At the DFT (r2SCAN) level, monoclinic TiGeO<sub>4</sub> in P2<sub>1</sub>/c shows a maximum phonon frequency of 824 1/cm, a DOS-weighted average phonon frequency ω<sub>av</sub> of 411 1/cm, a Debye temperature θ<sub>D</sub> from the average phonon frequency of 789 K, a largest gap in the phonon spectrum of 0 1/cm, a ZPVE of 76.5 meV/atom and a specific heat c<sub>v</sub> at 298 K of 0.580 J/(g K).
According to r²SCAN+U, trigonal TiGeMoO<sub>6</sub> in P-31c has a maximum phonon frequency of 763 1/cm, a DOS-weighted average phonon frequency ω<sub>av</sub> of 394 1/cm, a Debye temperature θ<sub>D</sub> from the average phonon frequency of 755 K, a largest gap in the phonon spectrum of 30 1/cm, a ZPVE of 73.2 meV/atom and a specific heat c<sub>v</sub> at 298 K of 0.527 J/(g K).